Calculated properties

| formula | space group | method | result |
|---|---|---|---|
| Nb5Ru6Ga | C2/m | r²SCAN | plasma frequency 3.57 eV; rms Fermi velocity 3.30 ×10⁵ m/s; resistivity times mean free path 14.1 ×10⁻¹⁶ Ω m²; lowest plasma frequency 2.58 eV; highest plasma frequency 3.99 eV; resistivity times mean free path along best axis 10.9 ×10⁻¹⁶ Ω m² |
| rhombohedral Y<sub>3</sub>Pt<sub>8</sub>Cu | R3m, No. 160 | r²SCAN | plasma frequency 4.04 eV; rms Fermi velocity 4.74 ×10⁵ m/s; resistivity times mean free path 15.1 ×10⁻¹⁶ Ω m²; lowest plasma frequency 3.99 eV; highest plasma frequency 4.14 eV; resistivity times mean free path along best axis 15.0 ×10⁻¹⁶ Ω m² |
| B2 TiRe | - | r²SCAN | plasma frequency 7.79 eV; rms Fermi velocity 6.99 ×10⁵ m/s; resistivity times mean free path 6.28 ×10⁻¹⁶ Ω m² |
| monoclinic Ta<sub>2</sub>VC<sub>2</sub> | C2/m, No. 12 | r²SCAN | plasma frequency 3.89 eV; rms Fermi velocity 4.23 ×10⁵ m/s; resistivity times mean free path 14.6 ×10⁻¹⁶ Ω m²; lowest plasma frequency 3.16 eV; highest plasma frequency 4.46 eV; resistivity times mean free path along best axis 11.8 ×10⁻¹⁶ Ω m² |